First-principles data

| Crystal | Symmetry | Theory | Lowest optical phonon at the zone centre (negative if imaginary) [cm⁻¹] |
|---|---|---|---|
| Mg2STe | P3m1 | PET-MAD-S 1.6+D3(BJ) (machine-learned potential) | 68.59 |